- PbB2Se4 in I422, P(Se), 1 in every 16 substituted: DFT-HSE06 (remark: doubtful: it includes the strain energy of another functional's geometry) substitutional energy 1.66 eV